crystal, symmetry, system, theory, result
CoNiCu6Al4, C2/m, -, PET-OMat-S (machine-learned potential), shear modulus (VRH average) 48.25 GPa; Young's modulus E in the Hill approximation 128.4 GPa; highest Gamma-point phonon wavenumber of the calculated cell 421.3 cm⁻¹; mixing energy relative to NiCu3Al2 and CoCu3Al2 in the P-3m1 structure 5.137 meV per atom; Poisson's ratio (Hill) 0.331; isotropic aggregate VP 5.387 km/s
KAuCdS2, P2/c, "(010) surface, 16.0 Å film", HSE06, ionization energy 5.47 eV